According to r2SCAN, GeSeS (P2₁/c) has a volume per atom of 27.6 Å3/atom. At the r2SCAN level, Zr₈N₅ (R3̄m) shows a density of 6.83 g cm⁻³, an E_hull (compound itself excluded from the hull) of 32 meV per atom, a cohesion energy of 6.87 eV atom⁻¹ and a D(EF) of 0.53 per eV per atom. According to HSE06, Cu₂SrGeS₄ (I4̄2m) has a calculated band gap of 1.97 eV. As measured, Cu2SrGeS4 (trigonal) has a band gap of 2.8 eV. According to r2SCAN, Ag₃CsSe₂ (C2/m) has a bulk modulus K of 32 GPa. At the r2SCAN+rVV10 level, barium zirconium borate (R3̄c) shows a heat of formation of -3.22 eV atom⁻¹. According to r2SCAN+rVV10, HgMgSeS (R3m) has a shear modulus of 15 GPa and a Young modulus of 42 GPa. According to r2SCAN+DMFT at 600 K with U = 6.7 eV and a fixed double counting, Nb2Co (I4/mcm) (u: 6.7, double counting: fixed, bands: r2scan, kelvin: 600) has a magnetic-ion character at the poorer band edge in DMFT, set to 0 if gapless or if a wide band determines the gap of 0.00 %. According to r2SCAN, NaCaAsO4 (Cmcm) has a calculated band gap of 4.34 eV. At the r2SCAN level, the (130) surface of CaPtO3 (Cmcm) shows an ionization potential (IP) of 4.27 eV. According to r2SCAN, the (130) surface of Ru₂Ba₂O₇ (Ima2) has a surface formation energy of 0.99 J/m2. According to HSE06, perovskite ErLaO₃ (remark: 4f levels left out) has a calculated minimum direct band gap of 6.41 eV. At the r2SCAN level, Rb6MgBr8 (Fm-3m) shows a volume per atom of 41.9 Å3/atom. At the r2SCAN level, the (100) surface of Hf3GeO8 (I-42m) shows a surface formation energy of 1.68 J/m2. At the AFQMC on cohesion (with the RPA's size correction) level, β-NaFeO2-type magnesium silicon nitride shows an AFQMC cohesive energy of 5.39 eV atom⁻¹ and a correlation share of E_coh of 37 %. According to r2SCAN, Ni₂SrP₄ (Fddd) has a density of 4.68 g cm⁻³, an E_hull (compound itself excluded from the hull) of -27 meV per atom, a cohesion energy of 4.25 eV atom⁻¹ and a D(EF) of 0.34 per eV per atom. At the r2SCAN+rVV10 level, alpha-cadmium diphosphide shows a shear modulus of 30 GPa and a Young modulus of 77 GPa.